First-principles data

Compound, Space group, Method, Result
double perovskite Ba2InTaO6, -, r2SCAN, lowest optical phonon at the zone centre (negative if imaginary) 68.56 cm⁻¹; mean electronic relative permittivity 4.343; long-wavelength refractive index (mean over directions) 2.084; birefringence (extraordinary less ordinary index) 0.000
La2YMg, Pmmm, PBEsol, lowest optical phonon at the zone centre (negative if imaginary) 61.37 cm⁻¹